Calculated properties

low-cristobalite SiO₂(101) (single-silanol coverage: 4.9 nm⁻²), band of the Si-O stretch of OH bonded to Si (mixed with the bend of OH bonded to Si; motion of the slab's own bonds; the higher in wavenumber of 2 such; one mode per cell) at the reacting site before the step O-HfCl2(OH)* + H2O → O-HfCl(OH)2* + HCl (earlier: HfCl4 binds at O-H and loses Cl as HCl, then H2O replaces the grafted group's Cl with OH, releasing HCl), 1.6 nm² cell by rev-vdW-DF2 → mean bond distance of the stretching bonds 1.628 angstrom
clean, 2×1-reconstructed (001) face of silicon, band of the Ge-B stretch of BH2 bonded to two Ge (the higher in wavenumber of 2 such; one mode per cell) at the reacting site after the step BH3(g) → BH2* + H* (at the two atoms of one dimer (bare Ge and bare Ge)), 2.4 nm² cell by PBEsol (remark: the product may have lower forms) → mean bond distance of the stretching bonds 1.978 angstrom
amorphous InGaZnO₄ with 6.9 OH/nm², band of the antisymmetric Si-Cl stretch of Cl bonded to Si (3 modes per cell) at the reacting site after the step O-H* + Si2Cl6 → O-Si(SiCl3)Cl2* + HCl (SiCl3 = trichlorosilyl), 1.2 nm² cell by r2SCAN+rVV10 (remark: one small patch, and a learned potential made the glass; the product may have lower forms) → mean bond distance of the stretching bonds 2.051 angstrom, longitudinal interatomic force constant (Cartesian IFC) of the bond 14.4 eV/Å², relative contribution of the named vibration to the band 76 %